Simulation summary

## BN (F-43m, no. 216), boron-site magnesium neighboring boron-site magnesium, charge 0, spin 1, about C2v symmetry, nucleus: B with 4 N at 1.50 to 1.63 Å, 3.44 Å from the atom with the most spin, mean of 2 alike
hybrid DFT (HSE06) results
remark: probably depends on the cell's size
nuclear quadrupole coupling constant of ¹¹B: -0.69 MHz
electric field gradient asymmetry parameter: 0.33
net unpaired spin inside the atomic Voronoi polyhedron: -0.001 electrons
PAW-sphere s spin population of the atom: -0.002 electrons
site-projected net spin of p character (PAW sphere): -0.002 electrons